Simulation summary

compound  symmetry  system  method  remark  result
Ba₂PtZrO₆  Fm3̄m, no. 225  valence-band holes  r²SCAN with spin–orbit coupling  -  highest power factor over relaxation time (300 K) 17 ×10¹⁰ W/(m K² s); highest power factor over relaxation time (600 K) 29 ×10¹⁰ W/(m K² s); highest power factor over relaxation time (900 K) 34 ×10¹⁰ W/(m K² s)
antiperovskite Sr₃PbO  -  valence-band holes  r²SCAN with spin–orbit coupling  The undoped crystal's own electrons and holes change the coefficient by 10 μV/K or more up to 10¹⁹ per cm³ at 300 K, up to 10¹⁹ at 600 K and up to 10²⁰ at 900 K, and the second set's often at heavier doping and lower temperature too. Those values hang on the gap, and on giving electrons and holes the same relaxation time. r2SCAN usually makes a gap too narrow. HSE06 gives these bands a gap of 0.02 eV  highest power factor over relaxation time (300 K) 5.2 ×10¹⁰ W/(m K² s); highest power factor over relaxation time (600 K) 9.9 ×10¹⁰ W/(m K² s); highest power factor over relaxation time (900 K) 15 ×10¹⁰ W/(m K² s)
M-type GdTaO₄  C2/c, no. 15  at a temperature of 600 K  DFT-r2SCAN  -  lattice thermal conductivity 3.0 W/(m K); isotopically pure lattice thermal conductivity 3.0 W/(m K); lattice thermal conductivity in 100 nm grains 2.5 W/(m K); lattice thermal diffusivity 0.98 mm²/s; isochoric heat capacity 3.03 MJ/(m³ K); heat capacity weighted anharmonic linewidth percent of frequency 4.8
Sr₃Si₂P₄  C2/c, no. 15  CB electrons  r²SCAN with spin–orbit coupling  -  Seebeck coefficient at 600 K (doping 1e+18 per cm³) -539 μV/K; Seebeck coefficient at 600 K (doping 1e+19 per cm³) -343 μV/K; Seebeck coefficient at 600 K (doping 1e+20 per cm³) -173 μV/K; Seebeck coefficient at 600 K (doping 1e+21 per cm³) -65 μV/K